Computed values

[hybrid DFT (HSE06)] TiAlBr5Cl in P1: theoretical bandgap energy = 2.13 eV
[hybrid DFT (HSE06)] Au-Ga compound AuGa in P6₃/mmc, (112̄0) surface plane, d_slab = 9.6 Å: DOS within ~0.2 eV of E_F = 0.335 states/eV per atom